DFT results

Crystal & Space group & System & Theory & Remark & Result \\
\hline
Ru3Rh & P-6m2 & Co substituting for Rh (site 2 of 2), 11.1% Co & HISS & doubtful & total magnetization of the cell 2.103 μ_B \\
cadmium zinc telluride (CdZn3Te4) & R3m & (11-20) face, 6.5 Å film & HLE16 & - & electron affinity 4.18 eV \\
yttrium scandium indium nitride (YSc3In2N6) & P3m1 & P_N (site 1 of 6), 1 in 24 & HSE06 hybrid DFT & doubtful: it includes the strain energy of another functional's geometry & substitutional energy 2.52 eV \\
intermetallic Ni2CuIn & I4/mmm & (1 0 0) face, 5.8 Å film & MS1 & - & workfunction 4.43 eV \\
barium metatantalate (BaTa2O6) & P-31m & (11-20) face, 8.0 Å film & BLYP & - & valence band maximum below the vacuum level 7.03 eV \\
Zr3GeO8 & I-42m & Mg_Zr (8-fold site), 1 in 6 & rMGGAC & - & total magnetization of the cell 2 μ_B; highest spin moment of any atom 0.195 μ_B \\
magnesium ruthenium cobalt germanide (MgRuCoGe) & F-43m & neutral Ge_Ru, 32-atom cell & HSE06 hybrid DFT & - & near-Fermi-level density of states (DOS, window half-width ≈ 0.4 eV) 0.224 states/eV per atom \\
In2STe2 & Imm2 & (1 0 0) face, 8.7 Å film & EV93 & - & electron affinity 3.51 eV \\